Calculated properties

Crystal; Symmetry; Theory; Result
Mo2IrB2; Pnnm, #58; DFT-r2SCAN; "electron occupation of the 4d subshell per molybdenum atom 5.1; occupied Mo 4d band center relative to the Fermi level -3.60 eV; electron occupation of the 5d subshell per iridium atom 7.8; occupied Ir 5d band center relative to the Fermi level -3.98 eV; electron occupation of the 2p subshell per boron atom 2.5; occupied B 2p band center relative to the Fermi level -5.36 eV"
PbAsO2Cl; P212121, #19; DFT-r2SCAN; "m_h* (∥ c) 3.9 m₀; m_h* along a 6.3 m₀; hole mass along the b-axis 7.8 m₀"